Task: estimate the DFT (PBEsol) result for tetragonal P42/nmc Hf0.5Zr0.5O2 with Ce substituting 6.25% of the cations (polar-phase (111) in-plane lattice, ε_∥ = -1%, this phase in its lowest-energy epitaxial orientation, single quasirandom Hf15Zr15Ce2O64 supercell) (remark: the same calculation in r2SCAN+rVV10 missed its lab check).
Answer: energy relative to the polar o-phase (Pca2_1) film 34.0 meV per formula unit

Q: What does DFT-LDA give for P21/c ZrO2 with 3.12% of the cations replaced by Mg, charge-balanced by O vacancies at 1.56% site concentration (polar-phase (001) in-plane lattice, ε_∥ = 0%, this phase in its lowest-energy epitaxial orientation, single quasirandom Zr31MgO63 supercell) (remark: not checked against measurements)?
A: The energy relative to the polar o-phase (Pca2_1) film is -32.7 meV per formula unit.

Q: What does r2SCAN meta-GGA give for polar Pca2₁ Hf0.5Zr0.5O2 containing Y on 6.25% of cation sites together with compensating O-site vacancies on 1.56% of O sites (polar-phase (001) in-plane lattice, ε_∥ = +1%, this phase in its lowest-energy epitaxial orientation, single quasirandom Hf15Zr15Y2O63 supercell) (remark: not checked against measurements)?
A: The energy relative to the polar o-phase (Pca2_1) film is -5.4 meV per formula unit.

Q: What does DFT (PBEsol) give for polar orthorhombic (Pca21) HfO2 with Ba on 3.12% of the cation sites and compensating vacancies on 1.56% of the O sites (clamped to the polar phase's (001) plane at -1% biaxial strain, in its own lowest orientation, one quasi-random Hf31BaO63 cell) (remark: not checked against measurements)?
A: The energy relative to the polar o-phase (Pca2_1) film is 0.0 meV per formula unit.